Computed values

| Formula | Symmetry | System | Theory | Remark | Result |
|---|---|---|---|---|---|
| BaCu3O4 | Cmmm | W substituting for Cu (site 1 of 2), 1 in 12 | HSE06 | doubtful | theoretical largest Eg near the Fermi energy 0.716 eV; theoretical energy of the lowest unoccupied state relative to the highest occupied state 0.716 eV; net μ_spin per cell 3 μB; maximum spin magnetic moment on a single atom 0.647 μB |
| Co4 Ni1 Pd1 | Amm2 | (110) face, 4.3 Å slab | r²SCAN | doubtful: it includes the strain energy of another functional's geometry | E_surf 2.22 J m-2 |